Calculated properties

We ran r2SCAN on orthorhombic In₂PbS₄ (space group No. 62) and found that its bulk-to-shear modulus ratio is 2.24, its longitudinal wave speed cL is 4.13 km/s, its shear wave velocity is 2.19 km/s, its Debye velocity is 2.44 km/s, its characteristic Debye temperature Θ is 257 K and its κ_min is 0.59 W m-1 K-1.